Calculated properties

[EV93] UIrSi in Pnma, #62, +1.5% (001) biaxial strain, out-of-plane dimension fixed: N(E) within ~0.4 eV of EF = 1.506 states/eV per atom, spin polarisation near the Fermi level = 50.27 %, largest single-site spin moment (m_max) = 1.511 μ_B
[PBEsol+SOC] TiMn₂Se₆ in P3̄m1, #164, 4 GPa: N(E) within ~0.2 eV of EF = 0.495 states/eV per atom, largest single-site spin moment (m_max) = 2.838 μ_B, largest orbital moment magnitude on any atom = 0.031 μ_B